Simulation summary

NiCu3 [Cmmm]
functional: r2SCAN
ΔHf: 0.1 eV atom⁻¹

YNi₂Al₃ [P6/mmm], (0001) facet, spin-restricted
functional: r2SCAN
specific surface energy: 1.8 J/m2

TcAs₄ [P-1]
functional: HSE06
net magnetic moment μ: 0.0 μB/atom

Pt16Si15As [Pm]
functional: r2SCAN
net magnetic moment μ: 0.0 μB/atom

Pb₂SbBr [R-3m], (10-14) facet
functional: r2SCAN
specific surface energy: 0.2 J/m2

AlSiCN [P3m1], (10-13) surface
functional: r2SCAN
remark: may be polar
specific surface energy: 3.0 J/m2

Sr₃Al₅P [Amm2]
functional: r2SCAN
ΔHf: -0.5 eV atom⁻¹

Fe₅Co₄Ge [R-3m]
functional: r2SCAN
net magnetic moment μ: 2.0 μB/atom